| Formula | Functional | Remark | Result |
|---|---|---|---|
| single B atom interacting with a perfect free-standing monolayer of 1H-MoS2 | RPBE-D3(0) on r²SCAN+rVV10 geometries | r2SCAN+rVV10 missed the one such barrier measured; the top may be in a higher spin state; the top is a crossing of two spin states, not a saddle; partly strain, at r2SCAN+rVV10's lattice constant | energy relative to the free atom (at the transition state for passing through) -1.91 eV |
| one Cd atom on free-standing monolayer InSe with one Se vacancy in the upper face | rev-vdW-DF2 on r²SCAN+rVV10 geometries | the same calculation in r2SCAN+rVV10 missed its lab check | energy relative to the free atom (at the transition state for passing through) 1.05 eV; energy relative to an adatom on the pristine sheet (at the transition state for passing through) 1.20 eV |
| one S atom on free-standing monolayer 1H-WSe2 with one Se vacancy in the upper face | r²SCAN+rVV10 | r2SCAN+rVV10 missed the one such barrier measured; bonds of the sheet break open | energy relative to the free atom (at the transition state for passing through) 0.80 eV; energy relative to an adatom on the pristine sheet (at the transition state for passing through) 2.42 eV |
| single B atom interacting with a perfect free-standing monolayer of 1H-WSe2 | r²SCAN+rVV10 | r2SCAN+rVV10 missed the one such barrier measured; bonds of the sheet break open; the top is no saddle, but the path's highest minimum | energy relative to the free atom (at the transition state for passing through) -2.05 eV |
| one Si atom on free-standing monolayer 1H-WSe2 lacking two Se atoms, one from each face and as near each other as possible | rev-vdW-DF2 on r²SCAN+rVV10 geometries | r2SCAN+rVV10 missed the one such barrier measured; bonds of the sheet break open; partly strain, at r2SCAN+rVV10's lattice constant | energy relative to the free atom (at the transition state for passing through) -2.30 eV; energy relative to an adatom on the pristine sheet (at the transition state for passing through) -1.04 eV |
| one N atom on free-standing graphene with a divacancy whose 4 rim atoms each carry one H | rev-vdW-DF2 on r²SCAN+rVV10 geometries | r2SCAN+rVV10 missed the one such barrier measured; partly strain, at r2SCAN+rVV10's lattice constant | energy relative to the free atom (at the transition state for passing through) -0.52 eV; energy relative to ½ N2 (at the transition state for passing through) 4.60 eV; energy relative to an adatom on the pristine sheet (at the transition state for passing through) 0.27 eV |
| one Ca atom on free-standing monolayer 1H-MoS2 with a 21.8° tilt boundary of pentagons and heptagons, with Mo-Mo bonds | HSE06+rVV10 on r²SCAN+rVV10 geometries | the same calculation in r2SCAN+rVV10 missed its lab check; the saddle is unconfirmed | energy relative to the free atom (at the transition state for passing through) 0.19 eV; energy relative to an adatom on the pristine sheet (at the transition state for passing through) 1.74 eV |
| one Ti atom on suspended single-layer 1T-ZrS2 with a closest-spaced pair of V_S, one per face | RPBE on r²SCAN+rVV10 geometries | the same calculation in r2SCAN+rVV10 missed its lab check; includes a lasting relaxation of the sheet; the empty opening is metastable | energy relative to the free atom (at the transition state for passing through) -3.41 eV; energy relative to an adatom on the pristine sheet (at the transition state for passing through) 1.19 eV |